tetragonal SrTiO3, Os replacing Ti (Os_{Ti}), charge +1, spin 3/2, about C1 symmetry, nucleus: O with 1 Os at 1.93 Å, 1 Ti at 2.05 Å and 2 Sr at 2.66 to 2.76 Å, 1.93 Å from the atom with the most spin, mean of 2 alike
functional: HSE06
remark: some of the distortion may be the host's own
PAW-sphere p spin population of the atom: 0.108 electrons

alpha-Al2O3 [R-3c, no. 167], Be replacing Al (Be_{Al}), charge +2, spin 3/2, about C3 symmetry, nucleus: O with 3 Al at 1.89 to 2.00 Å, with the most spin, mean of 3 alike
functional: HSE06
PAW-sphere p spin population of the atom: 0.643 electrons

α-quartz GeO2, Al–P complex (Al_{Ge}–P_{Ge}), charge +1, spin 1/2, about C1 symmetry, nucleus: O with 1 Al at 1.71 Å and 1 Ge at 1.73 Å, 2.7 Å from the atom with the most spin
functional: HSE06
remark: HSE06, which gave the structure, may spread the hole too far
PAW-sphere p spin population of the atom: 0.096 electrons

α-quartz SiO2 [P3221, no. 154], Tc replacing Si (Tc_{Si}), charge +1, spin 1, about C2 symmetry, nucleus: O with 1 Si at 1.66 Å and 1 Tc at 1.80 Å, 1.8 Å from the atom with the most spin, mean of 2 alike
functional: HSE06
PAW-sphere p spin population of the atom: 0.092 electrons

beta-Ga2O3 [C2/m], Pb on Ga's site, charge 0, spin 1/2, on the Ga site with 6 O at a mean 2.00 Å, about Cs symmetry, nucleus: O with 3 Ga at 1.86 to 2.07 Å and 1 Pb at 2.34 Å, 2.34 Å from the atom with the most spin, mean of 2 alike
functional: HSE06
remark: this charge is never the stable one
PAW-sphere p spin population of the atom: 0.056 electrons

h-BN, Mg–N complex (Mg_{B}–N_{B}), at the measured lattice, charge +2, spin 1/2, about C1 symmetry, nucleus: N with 3 B at 1.43 to 1.45 Å, 2.4 Å from the atom with the most spin
functional: HSE06
PAW-sphere p spin population of the atom: 0.034 electrons

monoclinic ZrO2, F–La complex (F_{O}–La_{Zr}), charge +1, spin 1/2, on the O site with 3 Zr at a mean 2.09 Å, about C1 symmetry, nucleus: O with 1 O at 2.10 Å and 4 Zr at 2.22 to 2.47 Å, 2.1 Å from the atom with the most spin
functional: HSE06
remark: a lower, rearranged state exists
PAW-sphere p spin population of the atom: 0.393 electrons

wurtzite AlN [P63mc, no. 186], Be–Zn complex (Be_{Al}–Zn_{Al}), charge -1, spin 1/2, about Cs symmetry, nucleus: Be with 4 N at 1.80 to 1.84 Å, part of the defect, 1.81 Å from the atom with the most spin
functional: HSE06
PAW-sphere p spin population of the atom: -0.005 electrons

HfO2 [Pca21, no. 29], Si–O complex (Si_{Hf}–O_{i}), charge +1, spin 1/2, about C1 symmetry, nucleus: O with 1 O at 1.31 Å, 1 Si at 1.81 Å and 1 Hf at 2.87 Å, part of the defect and with the most spin
functional: HSE06
remark: the electron may be partly the host's own
PAW-sphere p spin population of the atom: 0.486 electrons

wurtzite ZnO [P63mc], Li on Zn's site next to S on O's site, charge 0, spin 1/2, about Cs symmetry, nucleus: O with 1 Li at 1.87 Å and 3 Zn at 1.94 to 1.95 Å, 3.19 Å from the atom with the most spin, mean of 2 alike
functional: HSE06
remark: this charge is never the stable one
PAW-sphere p spin population of the atom: 0.043 electrons

anatase TiO2 [I41/amd], Co on Ti's site, charge +2, spin 3/2, about C1 symmetry, nucleus: O with 3 Ti at 1.91 to 2.00 Å, 4.19 Å from the atom with the most spin
functional: HSE06
remark: a lower, rearranged state exists
PAW-sphere p spin population of the atom: 0.025 electrons

HfZrO4 [Pc], C on O's site next to Ti on Hf's site, polar orthorhombic phase, Hf and Zr in alternate (001) planes, charge -1, spin 1/2, on the O site with 2 Hf and 1 Zr at a mean 2.11 Å, about C1 symmetry, nucleus: O with 1 Hf at 2.07 Å, 2 Zr at 2.08 to 2.19 Å and 1 Ti at 2.42 Å, 2.79 Å from the atom with the most spin
functional: HSE06
remark: this charge is never the stable one
PAW-sphere p spin population of the atom: 0.021 electrons